Calculated properties

When ScCr2Zn in P4mm is calculated with r2SCAN meta-GGA, the V/N is 15.8 Å³/atom.
When TiPtCu2 in P21/m is calculated with r2SCAN meta-GGA, the V/N is 13.6 Å³/atom.